DFT results

Crystal & Space group & Method & Calculated band gap [eV] \\
\hline
SrTa$_{2}$Cl$_{12}$ & P4/nbm & hybrid DFT (HSE06) & 3.47 \\